* O on C's site with added H near the interface of SiO2 on the polar faces of 4H-SiC, 4.2 Å into the 4H-SiC from interface 1, the Si face, (0001), of 4H-SiC against SiO2: r2SCAN (remark: one site in one model; shallow levels aren't counted) favoured charge state with the Fermi energy at the 4H-SiC VBM 1 e, equilibrium defect charge with E_F aligned to the bottom of the conduction band of 4H-SiC -1 e